Calculated properties

Within r2SCAN+rVV10, a surface Zn atom (bonded to 3 O, and to O of the adsorbate; 1.2 Å below the adsorbate-free surface's top heavy atom) beside the adsorbed product of the step O-Sn(OMe)3* + H2O → O-Sn(OH)(OMe)2* + MeOH (earlier: Sn(OMe)4 monomer binds at O-H and loses OMe as MeOH) on hydroxyl-covered wurtzite-type ZnO(0001) bearing 5.6 bridge-bonded OH groups per square nanometer (coverage 0.92 per nm²) (remark: the slab has an unscreened polarization field; the product may have lower forms) is found to have a minimum bond distance r_min(Zn–O) of 1.97 angstrom, a max. Zn-O bond distance of 2.02 angstrom and an interatomic distance of the Zn-O bond (substrate to adsorbate) of 2.01 angstrom.
Within r2SCAN+rVV10, a surface Zn atom (bonded to 3 O, and to O of the adsorbate; 0.8 Å below the adsorbate-free surface's top heavy atom) beside the adsorbed product of the step O-Sn(OMe)3* + H2O → O-Sn(OH)(OMe)2* + MeOH (earlier: Sn(OMe)4 monomer binds at O-H and loses OMe as MeOH) on amorphous InGaZnO4 with 6.9 OH per nm² (coverage 0.86 per nm²) (remark: one small patch, and a learned potential made the glass; the surface is metastable, as it has a lower form; the product may have lower forms) is found to have a minimum bond distance r_min(Zn–O) of 1.85 angstrom, a max. Zn-O bond distance of 2.06 angstrom and an interatomic distance of the Zn-O bond (substrate to adsorbate) of 2.12 angstrom.